r2SCAN+rVV10 run on short-circuited Mo(110)/Hf₀.₅Zr₀.₅O₂(001)/Mo(110) capacitor with a polar Pca2_1 film, 8 cation planes thick, ordered alloy, bcc Mo strained to fit the film, abrupt single-domain model, polarization counted from cubic fluorite, with 1/2 H added for each outermost cation at its top interface, polarized away from the top interface, planes counted from the interface that the polarization points away from (remark: not checked against measurements) finished: density of states at the Fermi level in cation plane 7 = 0.0084 per eV per cation, density of states at the Fermi level in cation plane 8 = 0.16 per eV per cation
r2SCAN+rVV10 run on shorted FeCAP made of (001)-oriented Pca21 Hf₀.₅Zr₀.₅O₂ and (111)-oriented, titanium-terminated TiN electrodes, 8 cation planes thick, ordered alloy, rock-salt TiN strained to fit the film, abrupt single-domain model, polarization counted from cubic fluorite, with 1/2 O added for each outermost cation at its top interface, polarized away from the top interface, planes counted from the interface that the polarization points away from (remark: not checked against measurements; the film became distorted at an interface) finished: density of states at the Fermi level in cation plane 7 = 0.071 per eV per cation, density of states at the Fermi level in cation plane 8 = 0.37 per eV per cation